Computed values

## low-density non-crystalline InGaZnO₄ (mass density 4.75 g/cm³), O atom (bonded to 2 In, 1 Ga and 1 Zn; 2.50 Å from the defect) at an O vacancy (charge +2; the missing O was bonded to 1 In, 1 Ga and 2 Zn; nearest metals Zn at 2.0 Å, Ga at 2.1 Å, Zn at 2.1 Å, In at 2.9 Å and Zn at 3.1 Å)
r²SCAN results
remark: such values missed their lab check; a learned potential made the glass; the sign means little, as η is near 1
quadrupole coupling C_Q of ¹⁷O: 1.61 MHz
field-gradient asymmetry η: 0.91